With mBEEF, we obtain for a neutral vacancy on the Cu sublattice (VCu) in CaCuIn$_4$ [No. 11] (24-atom cell) a density of states within about 0.4 eV of the Fermi level of 0.313 states/eV per atom.
With r2SCAN+SOC, we obtain for the (010) ScPtGa surface [No. 62] (4.3 Å film) (remark: doubtful: it includes the strain energy of another functional's geometry) a surface energy of 1.64 J/m².
Calculations on the (111) Ni$_6$BSn$_2$ surface [No. 225] (4.3 Å film) with HSE yield a theoretical band gap of 0.00 eV.
Calculations on BaZn$_2$Bi$_2$ [No. 139] with SevenNet-l3i5 (machine-learned potential) yield an energy of formation of -0.40 eV per atom.
With r²SCAN, we obtain for Co replacing Ir (CoIr) (site 2 of 2) in RuIr$_3$ [No. 139] (1 in 24) a lattice constant a of 3.819 Å, a lattice constant c of 7.642 Å, a mean distance from the doped site to its 12 nearest neighbours of 2.690 Å and a change in volume per atom of -0.576 %.
Calculations on Sc$_4$Pt$_2$AuAg [No. 166] with MACE-MPA-0 (machine-learned potential) yield an elastic constant C44 of 32.82 GPa, a Poisson's ratio (Hill average) of 0.342, a longitudinal speed of sound in a polycrystal of 3.916 km/s, a transverse speed of sound in a polycrystal of 1.919 km/s and an elastic Debye temperature of 241.1 K.
Calculations on the (0001) surface of Ca3Mg4 [P63/m] (13.6 Å film) with LDA yield a work function of 3.29 eV.
With r²SCAN, we obtain for merenskyite (palladium ditelluride) a density of states within about 0.4 eV of the Fermi level of 0.470 states/eV per atom.